First-principles data

diamond cubic Si, pair made of substitutional gold and substitutional antimony, net magnetization 1 μB (q = +1), 2 μB (q = 0) by HISS (remark: the spin is unsure; such values missed their lab check) → E_em^vert (e⁻ capture, initial q = +1) 0.91 eV, vertical absorption energy for exciting an electron from the defect at charge 0 to the conduction band 1.18 eV, vertical transition energy for radiative hole capture, initial charge state 0 0.24 eV, vertical photoionization energy for hole emission from charge state +1 0.51 eV
monoclinic HfO2 (P21/c), interstitial H next to interstitial H, net spin 1 μB at charge -1 and 0 μB at charge -2, in a metastable form at charge -2 by HISS (remark: one charge is never the lowest (negative U); the pair isn't bound at some charges; the host also self-traps holes; such values missed their lab check) → vertical transition energy for radiative hole capture, initial charge state -2 1.63 eV